r2SCAN run on YPt2CuSi2 (space group P-3m1) finished: NN Pt–Si separation = 2.40 angstrom, NN Cu–Si separation = 2.72 angstrom, NN Y–Pt separation = 3.14 angstrom